MgIn2N2 (R-3m), interstitial F; a hydrogen-like model (on r²SCAN's band mass) (remark: a hydrogen-like estimate); donor ionization energy ΔE_D from the conduction band edge: 0.00 eV; deepest defect energy level (above the VBM or below the CBM, whichever is closer): 0.00 eV
La3Sb5O12 (#217), antimony-site tin (Sn(Sb)); r²SCAN, against HSE06's band edges; donor ionization energy ΔE_D from the conduction band edge: 2.60 eV; acceptor ionization energy ΔE_A from the valence band edge: 1.71 eV; deepest defect energy level (above the VBM or below the CBM, whichever is closer): 1.71 eV
Bi2OS2 (#129), interstitial silicon (Si(i)); a hydrogen-like model (on r²SCAN+rVV10's band mass) (remark: a hydrogen-like estimate); donor ionization energy ΔE_D from the conduction band edge: 0.00 eV
HZO (#115), interstitial lithium (Li(i)); r²SCAN, against HSE06's band edges; donor ionization energy ΔE_D from the conduction band edge: 0.56 eV; acceptor ionization energy ΔE_A from the valence band edge: 5.40 eV; deepest defect energy level (above the VBM or below the CBM, whichever is closer): 0.56 eV
Sr3CaO4 (#221), interstitial nickel (Ni(i)); r²SCAN, against HSE06's band edges; donor ionization energy ΔE_D from the conduction band edge: 2.03 eV; deepest defect energy level (above the VBM or below the CBM, whichever is closer): 2.03 eV
baddeleyite-type hafnium oxide, interstitial gold (Au(i)); r²SCAN, against HSE06's band edges; donor ionization energy ΔE_D from the conduction band edge: 2.03 eV; deepest defect energy level (above the VBM or below the CBM, whichever is closer): 2.07 eV; acceptor ionization energy ΔE_A from the valence band edge: 3.66 eV
Ag3SbS4 (#31), silver-site platinum (Pt(Ag)); r²SCAN, against HSE06's band edges; donor ionization energy ΔE_D from the conduction band edge: 0.61 eV; deepest defect energy level (above the VBM or below the CBM, whichever is closer): 0.58 eV; defect emission peak energy: 0.45 eV; classical carrier capture barrier ΔE_b: 0.32 eV
zinc-blende ZnSe, interstitial sulfur (S(i)); r²SCAN, against HSE06's band edges; donor ionization energy ΔE_D from the conduction band edge: 1.99 eV; deepest defect energy level (above the VBM or below the CBM, whichever is closer): 0.43 eV
Bi12SnO20 (I23), Fe on Bi's site; r²SCAN, against HSE06's band edges; donor ionization energy ΔE_D from the conduction band edge: 2.65 eV; acceptor ionization energy ΔE_A from the valence band edge: 2.62 eV; deepest defect energy level (above the VBM or below the CBM, whichever is closer): 0.89 eV
brownmillerite Sr2In2O5, indium-site silver (Ag(In)); r²SCAN, against HSE06's band edges; donor ionization energy ΔE_D from the conduction band edge: 1.89 eV; acceptor ionization energy ΔE_A from the valence band edge: 1.57 eV; deepest defect energy level (above the VBM or below the CBM, whichever is closer): 0.73 eV; defect emission peak energy: 0.87 eV; classical carrier capture barrier ΔE_b: 0.27 eV
Nb12WO33 (C2), Sn on Nb's site; r²SCAN, against HSE06's band edges; donor ionization energy ΔE_D from the conduction band edge: 2.19 eV; acceptor ionization energy ΔE_A from the valence band edge: 1.25 eV; deepest defect energy level (above the VBM or below the CBM, whichever is closer): 1.25 eV; defect emission peak energy: 1.00 eV; classical carrier capture barrier ΔE_b: 0.19 eV
Pb3ZrTi2O9 (#25), oxygen-site nitrogen (N(O)); r²SCAN, against HSE06's band edges; donor ionization energy ΔE_D from the conduction band edge: 2.45 eV; acceptor ionization energy ΔE_A from the valence band edge: 0.94 eV; deepest defect energy level (above the VBM or below the CBM, whichever is closer): 0.94 eV; defect emission peak energy: 1.99 eV; classical carrier capture barrier ΔE_b: 1.26 eV
orthorhombic strontium bismuth tantalate (#36), bismuth-site germanium (Ge(Bi)); r²SCAN, against HSE06's band edges; donor ionization energy ΔE_D from the conduction band edge: 1.22 eV; acceptor ionization energy ΔE_A from the valence band edge: 2.53 eV; deepest defect energy level (above the VBM or below the CBM, whichever is closer): 1.22 eV
alpha-Zn2V2O7 (C2/c), Fe on V's site; r²SCAN, against HSE06's band edges; donor ionization energy ΔE_D from the conduction band edge: 2.72 eV; acceptor ionization energy ΔE_A from the valence band edge: 2.09 eV; deepest defect energy level (above the VBM or below the CBM, whichever is closer): 1.94 eV
scandium(III) sulfide (#70), scandium-site beryllium (Be(Sc)); r²SCAN, against HSE06's band edges; donor ionization energy ΔE_D from the conduction band edge: 1.46 eV; deepest defect energy level (above the VBM or below the CBM, whichever is closer): 0.53 eV; Be acceptor level above the valence band maximum: 0.53 eV
n = 3 Ruddlesden–Popper Sr4Ti3O10, titanium-site vanadium; r²SCAN, against HSE06's band edges; donor ionization energy ΔE_D from the conduction band edge: 1.00 eV; acceptor ionization energy ΔE_A from the valence band edge: 2.83 eV; deepest defect energy level (above the VBM or below the CBM, whichever is closer): 1.00 eV; defect emission peak energy: 1.50 eV; classical carrier capture barrier ΔE_b: 0.65 eV